N2H4* dissociation to NH2NH* + H* on Br/Mo(110) with 6.2 Br atoms/nm², 1.12 nm² cell by rev-vdW-DF2 (remark: this method missed its lab check on clean surfaces' barriers) → activation barrier from the adsorbed reactant 0.74 eV, reverse activation barrier from the separately adsorbed products 1.76 eV, energy of the transition state less that on the clean surface, both relative to the gas 0.39 eV
the reaction C2H5* → CH3* + CH2* on Ru(10-15) by optB88-vdW//rev-vdW-DF2 (remark: the same calculation in rev-vdW-DF2 missed its lab check) → activation barrier from the adsorbed reactant 0.98 eV